According to rVV10, a sheet of Pt3TeS2Se3 (Cm) (2-layer slab) (remark: doubtful) has a VBM depth below vacuum of 4.96 eV.

According to optPBE-vdW, Ge8S3SeTe4 (Cm) (remark: doubtful: it includes the strain energy of another functional's geometry) has an E_form of -0.16 eV atom⁻¹.

At the r²SCAN level, a (001)-oriented surface of strontium nickelate (SrNiO3) (Pnma) (8.0-Å-thick slab) shows an E_vac − EF of 6.19 eV.

According to r²SCAN+SOC, the (001) surface of TaSn (P213) (13.5 Å film) has a surface energy σ of 1.44 J/m².

According to r²SCAN, Zr2TiCo2Si3 (Cmc21) has a mean separation ⟨d⟩ between titanium and its 15 closest neighbors of 2.940 Å.

At the PBEsol level, the (001) surface of MgIr2O6 (P42/mnm) (18.5 Å film) shows an electronic DOS in a window of about ±0.2 eV centered on the Fermi energy of 0.567 states/eV per atom.

According to PET-OMat-S (machine-learned potential), Ge_Si in CaLa2Si2 (P4/mbm) (site fraction 1/12) has a ΔE_sub of -0.29 eV.

At the PBEsol level, the (11-20) surface of Zn3S2Te (P3m1) (4.0 Å film) shows a VBM depth below vacuum of 5.83 eV.

At the PBEsol level, Sb substituting for P in CsRbCd2P2 (P-3m1) (1 in 8) shows a ΔE_sub of 0.10 eV.

According to PBEsol, a (11-20) film of In2AuCoSb2 (film thickness ~9 Å, plane indexed on the ordered lattice) has an electronic DOS in a window of about ±0.2 eV centered on the Fermi energy of 0.584 states/eV per atom.

At the HSE06 level, Sc3Au3Zn2Sn (Amm2) shows a volume per atom of 19.0 Å^3/atom.

At the PBEsol level, a neutral Ba interstitial in Ba2CaAu3Sn4 (P-4m2) (30-atom cell) shows an electronic DOS in a window of about ±0.4 eV centered on the Fermi energy of 0.413 states/eV per atom.

According to r²SCAN, H_i (q = 0) in CsH4AlO2F4 (C2/c) (calculated in a cell of 24 atoms) has a M_tot per cell of 1 Bohr magnetons and a largest on-site spin moment of 0.734 Bohr magnetons.

According to SCAN+rVV10, a (010)-oriented MgCd3S2Te2 surface (Cm) (10.9-Å-thick slab) (remark: doubtful: it includes the strain energy of another functional's geometry) has a surface energy σ of 0.44 J/m².

According to LDA, SrCaMo2O8 (I-4) (remark: doubtful) has a direction-averaged hole mass mh (harmonic mean) of 2.132 m₀.

At the PBEsol level, Hf5In2 (C2/m) shows a B0 of 106 GPa.